Calculated properties

Ga1 In1 O4 Zn1 (R3m, rhombohedral), point defect Y_Ga, with the pure elements as reservoirs by r²SCAN with HSE06 band edges (remark: not checked against measurements) -> defect formation energy at mid-gap -3.19 eV, preferred defect charge q with the electron chemical potential at mid-gap 0.00 e
rhombohedral GeTe, point defect Sr_Ge, with the pure elements as reservoirs by HSE06 (remark: not checked against measurements) -> defect formation energy at mid-gap -2.88 eV, preferred defect charge q with the electron chemical potential at mid-gap 0.00 e, ΔEf(q = 0) with the Fermi energy at the VBM -2.88 eV
2H-WSe₂, point defect Mn_W, with the pure elements as reservoirs by HSE06 (remark: a hybrid suits this metal reservoir poorly; not checked against measurements) -> defect formation energy at mid-gap 1.77 eV, preferred defect charge q with the electron chemical potential at mid-gap 0.00 e, ΔEf(q = +1) with the Fermi energy at the VBM 1.42 eV, ΔEf(q = 0) with the Fermi energy at the VBM 1.77 eV, ΔEf(q = -1) with the Fermi energy at the VBM 2.64 eV, ΔEf(q = -2) with the Fermi energy at the VBM 3.87 eV
cubic Sc₂O₃ (Ia-3, cubic), point defect Sn_Sc, on the 8a site with 6 O neighbours at a mean 2.12 Å, with the pure elements as reservoirs by HSE06 (remark: a hybrid suits this metal reservoir poorly; not checked against measurements) -> defect formation energy at mid-gap 5.35 eV, preferred defect charge q with the electron chemical potential at mid-gap 1 e, ΔEf(q = +1) with the Fermi energy at the VBM 2.49 eV, ΔEf(q = -1) with the Fermi energy at the VBM 11.35 eV
bixbyite In₂O₃ (Ia-3, cubic), point defect Coᵢ, with the pure elements as reservoirs by rev-vdW-DF2 with HSE06 band edges (remark: a lower state may be missing; an unsure finite-size correction; not checked against measurements) -> defect formation energy at mid-gap 0.67 eV, preferred defect charge q with the electron chemical potential at mid-gap 3 e
Al1 N1, point defect Fe_Al, with the pure elements as reservoirs by HSE06 (remark: a hybrid suits this metal reservoir poorly; not checked against measurements) -> defect formation energy at mid-gap 3.02 eV, preferred defect charge q with the electron chemical potential at mid-gap 0.00 e, ΔEf(q = +1) with the Fermi energy at the VBM 2.60 eV, ΔEf(q = 0) with the Fermi energy at the VBM 3.02 eV, ΔEf(q = -1) with the Fermi energy at the VBM 6.36 eV
HfZrO4 (Cmmm), B on Zr's site, with the pure elements as reservoirs by rev-vdW-DF2 with HSE06 band edges (remark: not checked against measurements) -> defect formation energy at mid-gap 5.58 eV, preferred defect charge q with the electron chemical potential at mid-gap -1 e
rhombohedral AlF₃, point defect Cuᵢ, with the pure elements as reservoirs by r²SCAN with HSE06 band edges (remark: a lower state may be missing; not checked against measurements) -> defect formation energy at mid-gap 2.27 eV, preferred defect charge q with the electron chemical potential at mid-gap 1 e
4H-SiC, point defect Ba_Si, on the 2a site with 4 C neighbours at a mean 1.88 Å, with the pure elements as reservoirs by rev-vdW-DF2 with HSE06 band edges (remark: not converged with the cell's size; not checked against measurements) -> defect formation energy at mid-gap 8.77 eV, preferred defect charge q with the electron chemical potential at mid-gap -1 e
hexagonal BN, point defect Feᵢ, with the pure elements as reservoirs by rev-vdW-DF2 with HSE06 band edges (remark: a lower state may be missing; not checked against measurements) -> defect formation energy at mid-gap 3.68 eV, preferred defect charge q with the electron chemical potential at mid-gap 0.00 e
MgO (Fm-3m), interstitial K, with the pure elements as reservoirs by HSE06 (remark: a lower state may be missing; not checked against measurements) -> defect formation energy at mid-gap 9.83 eV, preferred defect charge q with the electron chemical potential at mid-gap 1 e, ΔEf(q = +1) with the Fermi energy at the VBM 6.56 eV
α-BeO, point defect La_Be, with the pure elements as reservoirs by r²SCAN with HSE06 band edges (remark: not checked against measurements) -> defect formation energy at mid-gap 5.94 eV, preferred defect charge q with the electron chemical potential at mid-gap 1 e
ferroelectric LiNbO₃, point defect Taᵢ, with the pure elements as reservoirs by HSE06 (remark: a lower state may be missing; an unsure finite-size correction; the guest may have taken a host atom's site; a hybrid suits this metal reservoir poorly; not checked against measurements) -> defect formation energy at mid-gap -6.34 eV, preferred defect charge q with the electron chemical potential at mid-gap 5 e, ΔEf(q = +5) with the Fermi energy at the VBM -19.42 eV
zinc-blende BP (F-43m), Sb on P's site, with the pure elements as reservoirs by rev-vdW-DF2 with HSE06 band edges (remark: not checked against measurements) -> defect formation energy at mid-gap 2.71 eV, preferred defect charge q with the electron chemical potential at mid-gap 0.00 e
cubic BAs (F-43m), Be on B's site, with the pure elements as reservoirs by r²SCAN with HSE06 band edges (remark: not checked against measurements) -> defect formation energy at mid-gap -0.07 eV, preferred defect charge q with the electron chemical potential at mid-gap -1 e
beta-Si3N4 (P63/m), Br on N's site, on the 2c site with 3 Si neighbours at a mean 1.73 Å, with the pure elements as reservoirs by r²SCAN with HSE06 band edges (remark: not converged with the cell's size; not checked against measurements) -> defect formation energy at mid-gap 7.49 eV, preferred defect charge q with the electron chemical potential at mid-gap 1 e
zircon-type HfSiO₄, point defect As_Si, with the pure elements as reservoirs by rev-vdW-DF2 with HSE06 band edges (remark: not checked against measurements) -> defect formation energy at mid-gap 6.24 eV, preferred defect charge q with the electron chemical potential at mid-gap 1 e
alpha-Ga₂O₃ (R-3c, rhombohedral), point defect Au_Ga, with the pure elements as reservoirs by r²SCAN with HSE06 band edges (remark: not checked against measurements) -> defect formation energy at mid-gap 6.84 eV, preferred defect charge q with the electron chemical potential at mid-gap 1 e
B-Ta₂O₅ (C2/c, monoclinic), vanadium substituting for Ta, with the pure elements as reservoirs by r²SCAN with HSE06 band edges (remark: not checked against measurements) -> defect formation energy at mid-gap 2.66 eV, preferred defect charge q with the electron chemical potential at mid-gap 0.00 e
zinc-blende AlP (F-43m), interstitial W, with the pure elements as reservoirs by HSE06 (remark: a lower state may be missing; a hybrid suits this metal reservoir poorly; not checked against measurements) -> defect formation energy at mid-gap 3.85 eV, preferred defect charge q with the electron chemical potential at mid-gap 1 e, ΔEf(q = +3) with the Fermi energy at the VBM 1.85 eV, ΔEf(q = +2) with the Fermi energy at the VBM 1.99 eV, ΔEf(q = +1) with the Fermi energy at the VBM 2.71 eV, ΔEf(q = 0) with the Fermi energy at the VBM 4.05 eV
In3AlAs4 (P-43m), La on Al's site, an ordered alloy, with the pure elements as reservoirs by rev-vdW-DF2 with HSE06 band edges (remark: not converged with the cell's size; not checked against measurements) -> defect formation energy at mid-gap 0.10 eV, preferred defect charge q with the electron chemical potential at mid-gap 0.00 e
tetragonal perovskite BaTiO₃, point defect Ta_Ti, with the pure elements as reservoirs by HSE06 (remark: the perfect host is probably unstable at 0 K; a hybrid suits this metal reservoir poorly; not checked against measurements) -> defect formation energy at mid-gap -0.81 eV, preferred defect charge q with the electron chemical potential at mid-gap 1 e, ΔEf(q = +1) with the Fermi energy at the VBM -2.49 eV
rutile SnO2 (P42/mnm), Ni on Sn's site, with the pure elements as reservoirs by rev-vdW-DF2 with HSE06 band edges (remark: not checked against measurements) -> defect formation energy at mid-gap 3.89 eV, preferred defect charge q with the electron chemical potential at mid-gap 0.00 e
ZrO2 (Pca21), interstitial Au, with the pure elements as reservoirs by rev-vdW-DF2 with HSE06 band edges (remark: a lower state may be missing; not checked against measurements) -> defect formation energy at mid-gap 6.53 eV, preferred defect charge q with the electron chemical potential at mid-gap 1 e
GeSi3 (P-4m2), interstitial Zn, an ordered alloy, with the pure elements as reservoirs by rev-vdW-DF2 with HSE06 band edges (remark: a lower state may be missing; not checked against measurements) -> defect formation energy at mid-gap 2.19 eV, preferred defect charge q with the electron chemical potential at mid-gap 0.00 e
Dy2 O3 (Ia-3, cubic), point defect As_Dy, on the 8a site with 6 O neighbours at a mean 2.28 Å, with the pure elements as reservoirs by rev-vdW-DF2 with HSE06 band edges (remark: the guest's 4f shell is frozen; not checked against measurements) -> defect formation energy at mid-gap 6.90 eV, preferred defect charge q with the electron chemical potential at mid-gap 0.00 e
cubic Y₂O₃ (Ia-3, cubic), point defect B_Y, on the 8a site with 6 O neighbours at a mean 2.28 Å, with the pure elements as reservoirs by r²SCAN with HSE06 band edges (remark: not checked against measurements) -> defect formation energy at mid-gap 5.56 eV, preferred defect charge q with the electron chemical potential at mid-gap 0.00 e
CuAu-ordered GaAlAs₂, point defect S_As, an ordered alloy, with the pure elements as reservoirs by rev-vdW-DF2 with HSE06 band edges (remark: not checked against measurements) -> defect formation energy at mid-gap -0.46 eV, preferred defect charge q with the electron chemical potential at mid-gap 1 e
2H-WS2 (P63/mmc), Mn on W's site, with the pure elements as reservoirs by r²SCAN+rVV10 with HSE06 band edges (remark: not checked against measurements) -> defect formation energy at mid-gap 1.99 eV, preferred defect charge q with the electron chemical potential at mid-gap 0.00 e
Te1 Zn1, point defect Al_Zn, with the pure elements as reservoirs by HSE06 (remark: not checked against measurements) -> defect formation energy at mid-gap 0.47 eV, preferred defect charge q with the electron chemical potential at mid-gap 1 e, ΔEf(q = +1) with the Fermi energy at the VBM -0.69 eV, ΔEf(q = -1) with the Fermi energy at the VBM 3.79 eV
O3 W1 (P2₁/c, monoclinic), point defect Naᵢ, with the pure elements as reservoirs by rev-vdW-DF2 with HSE06 band edges (remark: a lower state may be missing; not checked against measurements) -> defect formation energy at mid-gap -3.63 eV, preferred defect charge q with the electron chemical potential at mid-gap 1 e
zinc-blende GeSi (F-43m), Re on Si's site, with the pure elements as reservoirs by HSE06 (remark: a hybrid suits this metal reservoir poorly; not checked against measurements) -> defect formation energy at mid-gap 3.30 eV, preferred defect charge q with the electron chemical potential at mid-gap -1 e, ΔEf(q = +1) with the Fermi energy at the VBM 3.37 eV, ΔEf(q = 0) with the Fermi energy at the VBM 3.43 eV, ΔEf(q = -1) with the Fermi energy at the VBM 3.84 eV